DFT results

half-Heusler TaFeSb / HSE / calculated smallest direct gap: 2.42 eV
monoclinic CsSnTe2 (C2/m) / HSE / calculated bandgap: 1.15 eV
Ca3PbS4 (P21/m) / HSE / calculated smallest direct gap: 3.40 eV / calculated E_gap with SO coupling: 2.93 eV
tetragonal Th4Co5AlSi14 (I4) / r²SCAN / cell volume per atom: 16.8 A^3/atom
trigonal Li2SnF6 (P-31m) / r2SCAN+rVV10 / CB to CB+1 separation ΔE at the CBM k-point: 4.98 eV / minimum VB1–VB2 splitting over states near the VBM: 0.03 eV / m_h* along the lightest direction: 4.03 m₀ / hole effective mass in the heaviest direction: 18.36 m₀ / energy separation between the VBM and the opposite-spin valence band edge: 0.00 eV / vertical energy spacing from the valence band edge to the next band below: 0.39 eV
orthorhombic Ra2CdO3(011) surface (Pnma) / r2SCAN+rVV10 (remark: about 1.0 eV less on a face of like energy) / electron affinity at the semilocal level: 1.88 eV / semi-local DFT ionization potential (IP): 3.99 eV
monoclinic K2Ba(VO)2(P2O7)2 (Cm) / r2SCAN+U / bulk modulus: 52 GPa
Zr3Pt2CuIn2Sb (I-4m2), (103) surface / r²SCAN (remark: may be polar) / surface energy: 1.59 J/m^2